DFT results

HSE06 predicts that the (1 0 0) face of Ca-Pt-Pd-Ga compound CaPtPdGa2 in P4/nmm, tetragonal (8.2 Å thin film) has a work function of 3.7 eV. r²SCAN+SOC gives the point defect Bi_Zr (site 1 of 2) in ordered Zr0.375Ti0.625N in R-3m, rhombohedral (x_Bi = 11.1%) an electronic density of states near the Fermi level (within about 0.4 eV) of 0.394 states/eV per atom. PET-OMat-S (machine-learned potential) gives a neutral Zn vacancy in Ca3Ag2Zn2P4 in P-3m1 (33-atom cell, from the pure elements) an E_form of 1.1 eV. PBEsol predicts that a (11-20) film of BaSr2Cu (about 9 Å thick (on the ordered crystal's own axes), with K for the outermost Ba) has a work function of 2.5 eV. HSE06 predicts that Si substituting for Sb in K4Cu2SbBi in Amm2 (1 in 4) has a calculated widest band gap in the vicinity of the Fermi level of 0.480 eV, a calculated energy gap between occupied and unoccupied states of 0.351 eV, a net μ_spin per cell of 1 μB and a largest atomic spin magnetic moment of 0.179 μB. PET-OMAD-S (machine-learned potential) gives the (10-10) face of HfMoSi (hafnium molybdenum silicide) in P-62m, hexagonal (12.1 Å thin film) a surface energy per unit area of 2.6 J m-2. HSE06 predicts that the neutral point defect Zn_Hg (site 1 of 2) in ordered Hg0.25Zn0.75S in R3m, rhombohedral (relative to the pure elements, supercell of 48 atoms) has an E_form of -1.7 eV. r²SCAN predicts that Ga6P2As3Sb in Pmm2, orthorhombic has a calculated electronic band gap of 0.7 eV. optB88-vdW gives the neutral point defect Sn_i in Mg3Ga2SnO8 (magnesium gallium tin oxide) in Cm, monoclinic (simulation box of 28 atoms) a calculated widest band gap in the vicinity of the Fermi level of 0.827 eV and a calculated energy gap between occupied and unoccupied states of 0.827 eV. r²SCAN predicts that RbBrCl2 in P63/mmc, hexagonal has a lattice parameter along the a axis of 5.343 Å and a lattice constant c of 14.56 Å. r²SCAN predicts that the point defect Re_Co in Ta-Co compound TaCo2 in Fd-3m, cubic (substituted fraction x = 1/16) has an electronic density of states near the Fermi level (within about 0.4 eV) of 1.047 states/eV per atom, a spin polarization near the Fermi level of -3.48 % and a largest atomic spin magnetic moment of 1.471 μB. LDA gives Co6NiPd in Pmm2 a net spin moment of 1.3 Bohr magnetons per atom.